First-principles data

## LaNaO6Ti2 in P4/mmm
r²SCAN+D3(BJ) results
remark: doubtful
hole mass (harmonic mean over directions): 1.225 m_e

## BiKO2 in R-3m, on the lattice of RbBiO2
r²SCAN+SOC results
hole mass (harmonic mean over directions): 2.574 m_e

## Cd3MgS2Se2 in Cm, -3% biaxial strain in the (001) plane, other dimensions held
PBEsol results
hole mass (harmonic mean over directions): 0.275 m_e
energy relative to the unstrained cell: 19.86 meV/atom
mean in-plane stress, positive in tension: -4.096 GPa

## CaGa2Se4 in I-4
PW91 results
hole mass (harmonic mean over directions): 1.916 m_e
shear modulus (Hill average): 13.08 GPa
Young's modulus (Hill average): 33.78 GPa
elastic constant C11: 64.41 GPa
elastic constant C12: 18.46 GPa

## clinoenstatite (MgSiO3) in P21/c, +1.6% biaxial strain in the (010) plane
PBEsol results
remark: doubtful
hole mass (harmonic mean over directions): 5.775 m_e

## Cl8Hf3Na2 in R3m, +1.5% biaxial strain in the (11-20) plane
rev-vdW-DF2 results
remark: doubtful: the gap is so narrow that the bands may be inverted
hole mass (harmonic mean over directions): 2.125 m_e

## CsScF4 in I-4m2
LDA results
hole mass (harmonic mean over directions): 4.629 m_e

## Cd2S6SeTeZn6 in Pm
PBE results
hole mass (harmonic mean over directions): 0.318 m_e

## HfZrO4 in P21, +0.8% biaxial strain in the (100) plane
revPBE results
hole mass (harmonic mean over directions): 2.485 m_e

## In3GaAl2N6 in Cm, +2% biaxial strain in the (100) plane
PBE results
hole mass (harmonic mean over directions): 0.323 m_e
energy relative to the unstrained cell: 8.220 meV/atom
mean in-plane stress, positive in tension: 4.945 GPa

## AgLuP2Zn in P3m1
PBEsol results
hole mass (harmonic mean over directions): 0.162 m_e
shear modulus (Hill average): 45.51 GPa
Young's modulus (Hill average): 118.3 GPa
elastic constant C11: 175.2 GPa
elastic constant C12: 65.11 GPa

## BaO6SrZr2 in Amm2, +3% biaxial strain in the (001) plane
PBEsol results
remark: doubtful
hole mass (harmonic mean over directions): 1.270 m_e

## CaCN2 (calcium cyanamide) in R-3m, +1% biaxial strain in the (0001) plane, other dimensions held
r2SCAN results
hole mass (harmonic mean over directions): 0.887 m_e
energy relative to the unstrained cell: 1.271 meV/atom
mean in-plane stress, positive in tension: 1.348 GPa

## ScPS4 in I-4
optB88-vdW results
remark: doubtful
hole mass (harmonic mean over directions): 1.538 m_e

## NaBiPI in R3m
PBEsol results
hole mass (harmonic mean over directions): 0.444 m_e

## CdSc2O4 in I-4, at 4 GPa
r2SCAN results
remark: doubtful
hole mass (harmonic mean over directions): 3.148 m_e

## cubic boron arsenide, +3.38% shear strain between [110] and [001]
r2SCAN results
hole mass (harmonic mean over directions): 0.234 m_e
energy relative to the unstrained cell: 7.695 meV/atom
shear stress: 5.318 GPa

## AlAs3In3P in Pm, at 1.5 GPa
PBE results
remark: doubtful
hole mass (harmonic mean over directions): 0.074 m_e

## ordered AlP0.75As0.25 in R3m
PBE results
hole mass (harmonic mean over directions): 0.340 m_e
shear modulus (Hill average): 45.25 GPa
Young's modulus (Hill average): 113.9 GPa
elastic constant C11: 147.5 GPa
elastic constant C12: 48.88 GPa

## Cu2BiSbO4 in P21/m
PBE+D3(BJ) results
remark: doubtful
hole mass (harmonic mean over directions): 3.374 m_e

## MoSSe in P-6m2, -1% uniaxial strain along [11-20]
r²SCAN+rVV10 results
hole mass (harmonic mean over directions): 0.760 m_e

## Al2GaN4Sc in P4/mmm
SCAN results
hole mass (harmonic mean over directions): 0.354 m_e

## CaGeHgSe3 in P-6
LDA results
hole mass (harmonic mean over directions): 0.824 m_e

## Ba3HfTi2O9 in P4/mmm
mBJ results
remark: doubtful
hole mass (harmonic mean over directions): 1.504 m_e

## BrCs3I2 in C2/m, +3% biaxial strain in the (010) plane, other dimensions held
PBEsol results
hole mass (harmonic mean over directions): 1.162 m_e
energy relative to the unstrained cell: 6.620 meV/atom
mean in-plane stress, positive in tension: 0.763 GPa

## PtS4Sn in P3m1
PBE+D3(BJ) results
remark: doubtful
hole mass (harmonic mean over directions): 1.325 m_e

## BiGa2SbTe6, 2D form, +1.5% biaxial strain in its plane
LDA results
hole mass (harmonic mean over directions): 0.873 m_e

## Mo2SeTe3 in P3m1
PBE results
hole mass (harmonic mean over directions): 1.342 m_e

## AlBN2 in P-4m2, +2% biaxial strain in the (110) plane, other dimensions held
r²SCAN+D3(BJ) results
hole mass (harmonic mean over directions): 0.689 m_e
energy relative to the unstrained cell: 11.51 meV/atom
mean in-plane stress, positive in tension: 12.04 GPa

## La2Na2O10Ti3 in I4/mmm, +4.5% biaxial strain in the (001) plane
PBEsol results
remark: doubtful
hole mass (harmonic mean over directions): 1.683 m_e

## ScGaSb2 in P3m1
optB88-vdW results
remark: doubtful
hole mass (harmonic mean over directions): 0.195 m_e

## Ga5In2P7 in R3m
PBE results
hole mass (harmonic mean over directions): 0.213 m_e